DFT results

When HfO5S (C2/c) is calculated with r2SCAN, the energy of formation is -2.41 eV per atom.

We ran r²SCAN shifted to the HSE06 gap on BaIrO5Sr2 (Immm) and found that its refractive index at long wavelengths is 3.24, its electronic permittivity is 10.5, its birefringence at long wavelengths is 2.605, its birefringence at 589 nm is 1.952, its onset of direct absorption at 1 per μm is 1.42 eV and its theoretical onset above band gap is 0.08 eV.

We ran r2SCAN on Ga7La3Ni4 (C2/m) and found that its electrons per atom (filled shells, Ga 4s) is 1.1, its band centre from the Fermi level (filled shells, Ga 4s) is -6.37 eV, its electrons per atom (filled shells, Ga 4p) is 2.1 and its band centre from the Fermi level (filled shells, Ga 4p) is -3.00 eV.

When Au2S (Cmcm) is calculated with r2SCAN, the energy of formation is -0.03 eV per atom.

When Fr2VOF4·H2O (C2/c) is calculated with r²SCAN+U, the sizes of spin moments (with spin-orbit coupling, V) is 0.74 μB and the net spin moment (with spin-orbit coupling) is 1.00 μB per formula unit.

When BaY(PO4)2 (C2/m) is calculated with r2SCAN, the volume is 15.9 Å³ per atom.

When ScMnGe (Pnma) is calculated with r2SCAN, the nearest neighbours (Mn–Ge) is 2.56 Å and the nearest neighbours (Sc–Ge) is 2.81 Å.

When Cd3Tb (P6_3/mmc) is calculated with r2SCAN, the shear modulus is 20.8 GPa, the Young's modulus is 56.2 GPa, the Poisson ratio is 0.35, the density is 8.89 g/cm³, the hydrostatic bulk modulus is 64.1 GPa and the universal anisotropy index is 1.6.